Formula  System  Functional  Remark  C_Q(¹¹⁵In) [MHz]
a-InGaZnO₄ at a low density of 5.24 g/cm³  In atom (bonded to 6 O at 2.05 to 2.50 Å), quenched structure 8, no defects  HSE06 on r²SCAN geometries  such values missed their lab check, which had only other elements; a learned potential made the glass  335